First-principles data

compound  symmetry  case  method  result
Y2V2O7  C2/m  (110) surface, 10.7 Å film  GGA-PBEsol  calculated energy gap 0.2 eV
Ca₂In₉La  P4/mmm  Mg(Ca) defect, 1 of 4 replaced  r²SCAN  unit cell dimension a 4.715 angstrom; unit-cell edge length c 13.99 angstrom; average of the 12 shortest interatomic distances from the doping site 3.255 angstrom; relative change in mean atomic volume -0.694 %
AgAl₂Au₂Sr  P3̄m1  -  GGA-PBEsol  enthalpy of formation -0.5 eV per atom
Hf₂N₄Zr₃  P3̄m1  Va(Zr)⁰ defect (3-fold site), 36-atom supercell  HSE  DOS within ~0.4 eV of E_F 0.334 states/eV per atom
Pb₄SSe₂Te  Cmmm  -  r²SCAN  calculated maximum gap around the Fermi energy 0.575 eV; calculated E_gap (HOMO-LUMO) 0.575 eV
Ga₅MnSc₆(001) slab  Immm  slab thickness = 20.8 Å  GGA-PBEsol  DOS within ~0.2 eV of E_F 0.427 states/eV per atom
BiHO₆Se₂  Cc  ultrathin sheet, 1-layer  DFT-LDA  electron effective mass m* 1.65 m0
AlAs₂In₃Sb₂  Pmm2  Ge(Sb) defect (next to 4 In), 1 of 8 replaced  r²SCAN  unit cell dimension a 4.325 angstrom; unit-cell parameter b 4.400 angstrom; unit-cell edge length c 12.52 angstrom; average of the 4 shortest interatomic distances from the doping site 2.612 angstrom; relative change in mean atomic volume -1.341 %